Simulation summary

hexagonal Sn<sub>2</sub>Ti<sub>6</sub>As (space group P-62m); r2SCAN; shear modulus of elasticity: 57 GPa; Young's modulus: 148 GPa
tetragonal RuNi<sub>2</sub>La<sub>4</sub> (space group I-42d), (100) surface plane, spin-restricted; r2SCAN; surface energy σ: 0.81 J m-2
Fe2P-type Pd<sub>2</sub>Ge, O interstitial defect; r2SCAN; binding energy E<sub>b</sub> of one inserted O atom: -0.33 eV; relaxation volume Ω<sub>rel</sub> of an interstitial oxygen atom: 11.9 Å3; O-induced change in net cell magnetic moment (one atom added): 0.00 μB
AlB2-type LuB2 (space group P6/mmm); r2SCAN; elongation of the Wulff shape: 1.07; Wulff shape flatness: 1; ⟨γ⟩_Wulff: 2.271 J m-2; formation energy at a particle size of 5 nm: -0.566 eV atom⁻¹; sphericity Ψ of the equilibrium particle shape: 0.93
LaAlSi2 (space group P-3m1), (0001) surface; r2SCAN; surface energy σ: 0.86 J m-2
tetragonal Rh<sub>2</sub>NiYB (space group P4/mmm); r2SCAN; shear modulus of elasticity: 82 GPa; Young's modulus: 215 GPa
Co4Ga13 (space group C2/m), (001) surface, no spin; r2SCAN; surface energy σ: 0.79 J m-2
rhombohedral SrZnC<sub>2</sub>O<sub>6</sub> (space group R-3); r²SCAN+rVV10; heat of formation: -2.04 eV atom⁻¹